PW91 gives the (0001) face of 2H-Si (9.5 Å thick hydrogen-passivated film) an ionization energy of 4.69 eV.
rVV10 predicts that a 2D sheet of orthorhombic MoSeTe in Pmn21, no. 31 (2-layer slab) (remark: doubtful) has an ionization energy of 5.03 eV.
DFT-PBEsol predicts that the (010) face of monoclinic Sc2S3 in C2/m, no. 12 (16.4 Å thick) has an ionization energy of 5.42 eV.
HSE06@PBE predicts that a sheet of MoSSe in Cm (2 layers) has an ionization energy of 5.44 eV.
DFT (LDA) gives a 2D sheet of rhombohedral BiSbS3 in R3m, no. 160 (1L) an ionization energy of 6.32 eV.
DFT-PBE predicts that a slab model of the (11-20) surface of Al2Ga3Sb5 (~9 Å thick ({110} of the parent cubic lattice), outermost Sb replaced by Bi) has an ionization energy of 4.21 eV.
DFT (LDA) gives the (010) face of monoclinic SnGeS2 in Cm, no. 8 (7.8 Å thick) an ionization energy of 4.76 eV.
HSE06@PBE predicts that the (100) face of orthorhombic GaLiSSe in Pmn21, no. 31 (9.7 Å thick) has an ionization energy of 6.42 eV.
r2SCAN+D3(BJ) gives a 2D sheet of trigonal SnSSe in P3m1, no. 156 (2-layer slab) an ionization energy of 6.54 eV.
HSE06@PBE predicts that the (010) surface of Ga4AlAs5 in Cm (4.0 Å film) has an ionization energy of 5.69 eV.
r2SCAN+D3(BJ) predicts that a 2D sheet of tetradymite (Bi2Te2S) (1L) has an ionization energy of 5.65 eV.
PBEsol+D3(BJ) gives a 2D sheet of monoclinic Ga4SeS3 in Cm, no. 8 (2-layer slab) (remark: doubtful) an ionization energy of 5.78 eV.